Calculated properties

At the r2SCAN meta-GGA level, ZnO (P63mc) with Bi on 6.25% of the Zn sites (2.6×10²¹ cm⁻³) (periodic array of neutral dopants, at the undoped r2SCAN lattice, no spin-orbit coupling) (remark: not checked against measurements) shows a band-unfolding weight on the Fermi surface of 54 %, a Bi-projected weight of the band at EF of 16 % and a contribution of the replaced host atom to the band at the Fermi surface before doping of 2.6 %.

At the r2SCAN meta-GGA level, bulk ZnTe (F-43m) in which 1.56% of the tellurium sites are occupied by antimony (impurity density 2.8×10²⁰ cm⁻³) (ordered neutral dopants, r2SCAN+rVV10 lattice parameters of the pristine host, spin-orbit coupling neglected) (remark: not checked against measurements) shows a band-unfolding weight on the Fermi surface of 70 %, a Sb-projected weight of the band at EF of 13 % and a contribution of the replaced host atom to the band at the Fermi surface before doping of 1.3 %.

At the r2SCAN meta-GGA level, Zn-substituted Ge (Fd-3m, dopant site fraction 3.12%, dopant density 1.4×10²¹ cm⁻³) (neutral dopants in a periodic supercell, undoped r2SCAN lattice parameters, without SOC, CBM taken at L) (remark: not checked against measurements) shows a band-unfolding weight on the Fermi surface of 67 %, a Zn-projected weight of the band at EF of 4.5 % and a contribution of the replaced host atom to the band at the Fermi surface before doping of 3.1 %.

At the r2SCAN meta-GGA level, SiC (polytype 3C, space group F-43m, dopant S, C-site dopant occupancy 3.12%, concentration 1.5×10²¹ cm⁻³) (neutral dopants on a regular lattice, r2SCAN cell of the dopant-free crystal, SOC off) (remark: not checked against measurements) shows a band-unfolding weight on the Fermi surface of 68 %, a S-projected weight of the band at EF of 4.2 % and a contribution of the replaced host atom to the band at the Fermi surface before doping of 0.9 %.